1. intermetallic Zn<sub>8</sub>Al [I4/mmm]: r²SCAN volume 14.6 Å³ per atom
2. NbV<sub>5</sub>C<sub>2</sub>N<sub>4</sub> [Amm2]: GGA-PBEsol resistivity at 300 K 34.6 μΩ cm
3. Cd₄SSeTe₂ [#8]: HSEsol transverse speed of sound in a polycrystal 1.701 km/s, elastic Debye temperature 183.4 K
4. BeSiP2 [I-42d]: MN15 calculated smallest direct gap 3.148 eV